Within r2SCAN+rVV10, HfBr4 adsorbed on the clean RuO2(110) surface (molecular adsorbate, areal density 0.85 nm⁻²) (remark: partly dissociated, with a bond stretched by over 18%; the slab's magnetism is unchecked; the slab's magnetism is probably much exaggerated; at best metastable, as a reacted form is lower in r2SCAN+rVV10) is found to have a shortest bond from adsorbate Br to surface Ru of 2.56 Å, a shortest bond from adsorbate Hf to surface O of 2.07 Å and a largest change in Br-Hf bond length on adsorption of 0.544 Å.
Within r2SCAN+rVV10, HBr on Ru(0001) precovered with 0.25 ML O in hcp sites, (2×2) cell (molecular adsorbate, areal density 0.99 nm⁻²) (remark: at best metastable, as a reacted form is lower in r2SCAN+rVV10) is found to have a shortest bond from adsorbate Br to surface Ru of 2.65 Å, a shortest hydrogen bond (Br-H···O, from the adsorbate's H to the acceptor) of 1.98 Å and a largest change in Br-H bond length on adsorption of 0.036 Å.